PET-MAD-S 1.6 (machine-learned potential) predicts that Ga3Al3N4As2 (Pmm2) (uniaxially strained by +1% along [010]) has a strain energy per atom of 0.649 meV/atom and a uniaxial stress (tension positive) of 1.498 GPa. PET-OMat-S (machine-learned potential) predicts that Sc3InN4 (R-3m) (uniaxially strained by +2.4% along [1-100]) has a strain energy per atom of 6.433 meV/atom and a uniaxial stress (tension positive) of 7.163 GPa.